DFT results

PET-OMat-S (machine-learned potential) predicts that Ru9Ir in P-6m2, No. 187 has a lowest optical phonon at the zone centre (negative if imaginary) of 51.81 cm⁻¹.

GGA-PBEsol predicts that CoAgAl6 in R-3 has a lowest optical phonon at the zone centre (negative if imaginary) of -97.59 cm⁻¹.

GGA-PBEsol predicts that La3AuO6 in P2/m, No. 10 has a lowest optical phonon at the zone centre (negative if imaginary) of 57.70 cm⁻¹.

MACE-MPA-0 (machine-learned potential) gives Ru2Co4Ni in R3m, No. 160 a lowest optical phonon at the zone centre (negative if imaginary) of 61.25 cm⁻¹.